[DFT-HSE06] SrMnZrN3, (110) film, about 9 Å thick (on the ordered crystal's own axes), with Pb for the outermost Sr (remark: doubtful): conduction band minimum below the vacuum level = 2.50 eV
[DFT-HSE06] orthorhombic Sr2MgSb2 (Cmc21, no. 36), (100) surface plane, 9.5 Å film: conduction band minimum below the vacuum level = 2.87 eV
[DFT-r2SCAN] HfS2Cl2, sheet: conduction band minimum below the vacuum level = 4.19 eV
[TM] orthorhombic ordered In0.8Ga0.2P0.8As0.2 (Imm2, no. 44), (100) surface plane, 8.2 Å film: conduction band minimum below the vacuum level = 3.93 eV
[SCAN+rVV10] trigonal Ga2Al2NP3 (P3m1, no. 156), (11-20) surface plane, 5.5 Å film: conduction band minimum below the vacuum level = 4.27 eV
[DFT-HSE06] rhombohedral PrAlH6 (R-3m, no. 166), (11-20) surface plane, 6.3 Å film: conduction band minimum below the vacuum level = 2.83 eV
[HSE06@PBE] LaSO (Cmce), (110) surface, 10.7 Å film: conduction band minimum below the vacuum level = 1.33 eV
[rVV10] monoclinic ordered In0.75Ga0.25Te0.125Se0.875 (Cm, no. 8), sheet, 2 layers (remark: doubtful): conduction band minimum below the vacuum level = 4.81 eV
[WC] LuOBr, sheet: conduction band minimum below the vacuum level = 3.37 eV
[rev-vdW-DF2] Sn2Ge3SeTe4 (R3m), (11-20) surface, 6.4 Å film: conduction band minimum below the vacuum level = 4.36 eV
[v2-sregTM] SrInAlTe4, (100) film, about 12 Å thick (on the ordered crystal's own axes), with Se for the outermost Te: conduction band minimum below the vacuum level = 4.15 eV
[DFT-r2SCAN] monoclinic Cs2Ga2As2O (C2/m, no. 12), (110) surface plane, 3.8 Å film: conduction band minimum below the vacuum level = 1.50 eV